formula  symmetry  method  volumetric mass density [g cm⁻³]  E_hull (compound itself excluded from the hull) [meV atom⁻¹]  atomization energy per atom [eV atom⁻¹]  measured
α-cesium perrhenate  -  r2SCAN  4.94  10  5.31  CsReO4 (orthorhombic H0_4, Pnma): density = 4.99 g/cm³
Na2CuTaSe4  C2/c  r2SCAN  4.66  31  3.98  -